DFT results

Al(Me-amd)(CH3)2 adsorbed on Ni(111), Me-amd: N,N'-dimethylacetamidinate
functional: r2SCAN+rVV10//rev-vdW-DF2
remark: the same calculation in rev-vdW-DF2 missed its lab check on binding energies
harmonic free energy of adsorption at 10 Pa (200 °C): -0.44 eV
harmonic free energy of adsorption at 10 Pa (300 °C): -0.10 eV
harmonic free energy of adsorption at 10 Pa (400 °C): 0.24 eV

adsorbed CO2 on Mo(111)
functional: RPBE//rev-vdW-DF2
remark: the same calculation in rev-vdW-DF2 missed its lab check on binding energies
harmonic free energy of adsorption at 10 Pa (200 °C): -0.14 eV
harmonic free energy of adsorption at 10 Pa (300 °C): 0.11 eV
harmonic free energy of adsorption at 10 Pa (400 °C): 0.35 eV

Al(N(CH3)2)2Cp/CoAl(110) (Al/Co termination)
functional: optB88-vdW//rev-vdW-DF2
remark: the same calculation in rev-vdW-DF2 missed its lab check on binding energies; the program warned about an electronic state
harmonic free energy of adsorption at 10 Pa (200 °C): -1.55 eV
harmonic free energy of adsorption at 10 Pa (300 °C): -1.20 eV
harmonic free energy of adsorption at 10 Pa (400 °C): -0.84 eV

adsorbed CoO on Co(0001)
functional: rev-vdW-DF2
remark: this method missed its lab check on binding energies
harmonic free energy of adsorption at 10 Pa (200 °C): -3.28 eV
harmonic free energy of adsorption at 10 Pa (300 °C): -3.02 eV
harmonic free energy of adsorption at 10 Pa (400 °C): -2.76 eV

SiHF3 adsorbed on Si-terminated CoSi2(111)
functional: r2SCAN+rVV10//rev-vdW-DF2
remark: the same calculation in rev-vdW-DF2 missed its lab check on binding energies
harmonic free energy of adsorption at 10 Pa (200 °C): 0.87 eV
harmonic free energy of adsorption at 10 Pa (300 °C): 1.08 eV
harmonic free energy of adsorption at 10 Pa (400 °C): 1.29 eV

O3 adsorbed on Ir(211)
functional: rev-vdW-DF2
remark: this method missed its lab check on binding energies; a stray imaginary mode, so a lower structure may lie near; some starts fell apart, so it may be short-lived
harmonic free energy of adsorption at 10 Pa (200 °C): -2.46 eV
harmonic free energy of adsorption at 10 Pa (300 °C): -2.23 eV
harmonic free energy of adsorption at 10 Pa (400 °C): -2.01 eV

adsorbed CH2CHCCH on Cu(111)
functional: rev-vdW-DF2
remark: this method missed its lab check on binding energies
harmonic free energy of adsorption at 10 Pa (200 °C): -0.10 eV
harmonic free energy of adsorption at 10 Pa (300 °C): 0.17 eV
harmonic free energy of adsorption at 10 Pa (400 °C): 0.44 eV

Ti(N(CH3)2)4 adsorbed on Al-terminated γ-TiAl(110)
functional: optB88-vdW//rev-vdW-DF2
remark: the same calculation in rev-vdW-DF2 missed its lab check on binding energies
harmonic free energy of adsorption at 10 Pa (200 °C): 0.13 eV
harmonic free energy of adsorption at 10 Pa (300 °C): 0.50 eV
harmonic free energy of adsorption at 10 Pa (400 °C): 0.87 eV

NHNH adsorbed on Ru(10-15)
functional: rev-vdW-DF2
remark: this method missed its lab check on binding energies
harmonic free energy of adsorption at 10 Pa (200 °C): -1.83 eV
harmonic free energy of adsorption at 10 Pa (300 °C): -1.56 eV
harmonic free energy of adsorption at 10 Pa (400 °C): -1.29 eV

O2 adsorbed on Si-terminated MnP-type RhSi(011) (axes b < a < c)
functional: rev-vdW-DF2
remark: this method missed its lab check on binding energies
harmonic free energy of adsorption at 10 Pa (200 °C): -1.02 eV
harmonic free energy of adsorption at 10 Pa (300 °C): -0.78 eV
harmonic free energy of adsorption at 10 Pa (400 °C): -0.54 eV

CpH adsorbed on Si-terminated tetragonal MoSi2(112)
functional: RPBE//rev-vdW-DF2
remark: the same calculation in rev-vdW-DF2 missed its lab check on binding energies
harmonic free energy of adsorption at 10 Pa (200 °C): 0.58 eV
harmonic free energy of adsorption at 10 Pa (300 °C): 0.87 eV
harmonic free energy of adsorption at 10 Pa (400 °C): 1.15 eV

Al(EtCp) adsorbed on Al/Ir-terminated IrAl(110)
functional: r2SCAN+rVV10//rev-vdW-DF2
remark: the same calculation in rev-vdW-DF2 missed its lab check on binding energies
harmonic free energy of adsorption at 10 Pa (200 °C): -2.73 eV
harmonic free energy of adsorption at 10 Pa (300 °C): -2.45 eV
harmonic free energy of adsorption at 10 Pa (400 °C): -2.18 eV

adsorbed Rh(CH2CHCH2)(CO)2 on Rh(111)
functional: optB88-vdW//rev-vdW-DF2
remark: the same calculation in rev-vdW-DF2 missed its lab check on binding energies
harmonic free energy of adsorption at 10 Pa (200 °C): -1.81 eV
harmonic free energy of adsorption at 10 Pa (300 °C): -1.52 eV
harmonic free energy of adsorption at 10 Pa (400 °C): -1.23 eV

Ta((CH3)3CN)(N(CH3)2)3 adsorbed on Al-terminated Al3Ta(110)
functional: r2SCAN+rVV10//rev-vdW-DF2
remark: the same calculation in rev-vdW-DF2 missed its lab check on binding energies
harmonic free energy of adsorption at 10 Pa (200 °C): -0.88 eV
harmonic free energy of adsorption at 10 Pa (300 °C): -0.49 eV
harmonic free energy of adsorption at 10 Pa (400 °C): -0.11 eV

surface-bound CH2CCH2 on silicon-terminated tetragonal WSi2(112)
functional: RPBE//rev-vdW-DF2
remark: the same calculation in rev-vdW-DF2 missed its lab check on binding energies
harmonic free energy of adsorption at 10 Pa (200 °C): 0.09 eV
harmonic free energy of adsorption at 10 Pa (300 °C): 0.37 eV
harmonic free energy of adsorption at 10 Pa (400 °C): 0.64 eV

adsorbed TiF4 on Si/Ti-terminated Ti5Si3(0001)
functional: r2SCAN+rVV10//rev-vdW-DF2
remark: the same calculation in rev-vdW-DF2 missed its lab check on binding energies; run without spin, with rev-vdW-DF2's change with spin added; the program warned about an electronic state
harmonic free energy of adsorption at 10 Pa (200 °C): -1.47 eV
harmonic free energy of adsorption at 10 Pa (300 °C): -1.21 eV
harmonic free energy of adsorption at 10 Pa (400 °C): -0.96 eV

adsorbed CO on the Ni-terminated (100) surface of δ-Ni2Si (axis convention b < a < c)
functional: optB88-vdW//rev-vdW-DF2
remark: the same calculation in rev-vdW-DF2 missed its lab check on binding energies
harmonic free energy of adsorption at 10 Pa (200 °C): -0.65 eV
harmonic free energy of adsorption at 10 Pa (300 °C): -0.43 eV
harmonic free energy of adsorption at 10 Pa (400 °C): -0.20 eV

SiClI3 adsorbed on the Si-terminated NiSi2(111) surface
functional: rev-vdW-DF2
remark: this method missed its lab check on binding energies
harmonic free energy of adsorption at 10 Pa (200 °C): 0.65 eV
harmonic free energy of adsorption at 10 Pa (300 °C): 0.92 eV
harmonic free energy of adsorption at 10 Pa (400 °C): 1.19 eV

adsorbed HCHO on Si–Ti-terminated C54-TiSi2(131) (lattice constants ordered a < b < c)
functional: optB88-vdW//rev-vdW-DF2
remark: the same calculation in rev-vdW-DF2 missed its lab check on binding energies
harmonic free energy of adsorption at 10 Pa (200 °C): -1.03 eV
harmonic free energy of adsorption at 10 Pa (300 °C): -0.77 eV
harmonic free energy of adsorption at 10 Pa (400 °C): -0.51 eV

Hacac adsorbed on Sc/Si-terminated ScSi(010) (axes c < a < b), Hacac: acetylacetone (enol)
functional: RPBE//rev-vdW-DF2
remark: the same calculation in rev-vdW-DF2 missed its lab check on binding energies; the program warned about an electronic state
harmonic free energy of adsorption at 10 Pa (200 °C): 0.12 eV
harmonic free energy of adsorption at 10 Pa (300 °C): 0.42 eV
harmonic free energy of adsorption at 10 Pa (400 °C): 0.71 eV

cyclo[CH(SiI3)CHCHCHCH]/TiSi(210) (Si termination, b < c < a)
functional: rev-vdW-DF2
remark: this method missed its lab check on binding energies
harmonic free energy of adsorption at 10 Pa (200 °C): -0.76 eV
harmonic free energy of adsorption at 10 Pa (300 °C): -0.48 eV
harmonic free energy of adsorption at 10 Pa (400 °C): -0.19 eV

C2H6 on the Ru/Si-terminated CsCl-type RuSi(110) surface
functional: optB88-vdW//rev-vdW-DF2
remark: the same calculation in rev-vdW-DF2 missed its lab check on binding energies
harmonic free energy of adsorption at 10 Pa (200 °C): 0.68 eV
harmonic free energy of adsorption at 10 Pa (300 °C): 0.87 eV
harmonic free energy of adsorption at 10 Pa (400 °C): 1.06 eV

CH3C(CH2)CH3 adsorbed on W(110)
functional: r2SCAN+rVV10//rev-vdW-DF2
remark: the same calculation in rev-vdW-DF2 missed its lab check on binding energies
harmonic free energy of adsorption at 10 Pa (200 °C): -0.75 eV
harmonic free energy of adsorption at 10 Pa (300 °C): -0.47 eV
harmonic free energy of adsorption at 10 Pa (400 °C): -0.19 eV

C2H6 adsorbed on the Si-terminated Mo5Si3(110) surface
functional: rev-vdW-DF2
remark: this method missed its lab check on binding energies
harmonic free energy of adsorption at 10 Pa (200 °C): 0.69 eV
harmonic free energy of adsorption at 10 Pa (300 °C): 0.87 eV
harmonic free energy of adsorption at 10 Pa (400 °C): 1.05 eV

Al(N(CH3)2)Br2 adsorbate on Al3Ti(110) with Al termination
functional: r2SCAN+rVV10//rev-vdW-DF2
remark: the same calculation in rev-vdW-DF2 missed its lab check on binding energies
harmonic free energy of adsorption at 10 Pa (200 °C): -1.24 eV
harmonic free energy of adsorption at 10 Pa (300 °C): -0.95 eV
harmonic free energy of adsorption at 10 Pa (400 °C): -0.66 eV

CO2 adsorbed on Si-terminated NbSi2(10-12)
functional: rev-vdW-DF2
remark: this method missed its lab check on binding energies; the surface itself rearranges; some starts fell apart, so it may be short-lived
harmonic free energy of adsorption at 10 Pa (200 °C): 0.57 eV
harmonic free energy of adsorption at 10 Pa (300 °C): 0.81 eV
harmonic free energy of adsorption at 10 Pa (400 °C): 1.05 eV

H2 adsorbed on Si-terminated Mo3Si(110)
functional: optB88-vdW//rev-vdW-DF2
remark: the same calculation in rev-vdW-DF2 missed its lab check on binding energies
harmonic free energy of adsorption at 10 Pa (200 °C): 0.70 eV
harmonic free energy of adsorption at 10 Pa (300 °C): 0.90 eV
harmonic free energy of adsorption at 10 Pa (400 °C): 1.10 eV

adsorbed CH2CO on Pt(111)
functional: r2SCAN+rVV10//rev-vdW-DF2
remark: the same calculation in rev-vdW-DF2 missed its lab check on binding energies
harmonic free energy of adsorption at 10 Pa (200 °C): -0.79 eV
harmonic free energy of adsorption at 10 Pa (300 °C): -0.52 eV
harmonic free energy of adsorption at 10 Pa (400 °C): -0.26 eV

SiCl3F adsorbed on Si-terminated TaSi2(10-12)
functional: rev-vdW-DF2
remark: this method missed its lab check on binding energies
harmonic free energy of adsorption at 10 Pa (200 °C): 0.81 eV
harmonic free energy of adsorption at 10 Pa (300 °C): 1.05 eV
harmonic free energy of adsorption at 10 Pa (400 °C): 1.28 eV

adsorbed SiI3CH2CHCH2 on the Si-terminated (011) facet of PtSi (axes chosen so that b < a < c)
functional: optB88-vdW//rev-vdW-DF2
remark: the same calculation in rev-vdW-DF2 missed its lab check on binding energies
harmonic free energy of adsorption at 10 Pa (200 °C): -0.47 eV
harmonic free energy of adsorption at 10 Pa (300 °C): -0.14 eV
harmonic free energy of adsorption at 10 Pa (400 °C): 0.19 eV

AlHI2 adsorbed on Al/Sc-terminated Al3Sc(111)
functional: r2SCAN+rVV10//rev-vdW-DF2
remark: the same calculation in rev-vdW-DF2 missed its lab check on binding energies; some starts fell apart, so it may be short-lived
harmonic free energy of adsorption at 10 Pa (200 °C): -0.99 eV
harmonic free energy of adsorption at 10 Pa (300 °C): -0.73 eV
harmonic free energy of adsorption at 10 Pa (400 °C): -0.48 eV

Hdmap adsorbed on Al/Ni-terminated NiAl(110), Hdmap: 1-dimethylamino-2-propanol
functional: optB88-vdW//rev-vdW-DF2
remark: the same calculation in rev-vdW-DF2 missed its lab check on binding energies
harmonic free energy of adsorption at 10 Pa (200 °C): 0.13 eV
harmonic free energy of adsorption at 10 Pa (300 °C): 0.40 eV
harmonic free energy of adsorption at 10 Pa (400 °C): 0.66 eV